Computed values

When a threefold-coordinated C atom (Si_3≡C•) near the interface of SiO2 on polar 4H-SiC faces (0.8 Å into the 4H-SiC from interface 2, the C face, (000-1), of 4H-SiC against SiO2, total charge 0, reaction: C-H + HF → C-F + H2) is calculated with RPBE (remark: one path at one site in one model; not checked against measurements), the energy of the initial state relative to the neutral passivated site alone and HF in the gas is 0.28 eV, the energy of the transition state relative to the neutral passivated site alone and HF in the gas is 5.60 eV, the energy of the final state relative to the neutral passivated site alone and HF in the gas is 2.50 eV and the reaction energy from separated reactants to separated products is 2.12 eV.

We ran r²SCAN on a Si dangling bond (backed by two Si and one Ge, a centre of the Pb family) near the interface of Si0.75Ge0.25(001)/SiO2 interface with Si0.75Ge0.25 pseudomorphically strained to Si (0.9 Å into the Si0.75Ge0.25 from interface 1, total charge 0, reaction: Si-H + HF → Si-F + H2) (remark: one path at one site in one model; not checked against measurements) and found that its energy of the initial state relative to the neutral passivated site alone and HF in the gas is -0.34 eV, its energy of the transition state relative to the neutral passivated site alone and HF in the gas is 1.18 eV and its reaction energy from separated reactants to separated products is -0.98 eV.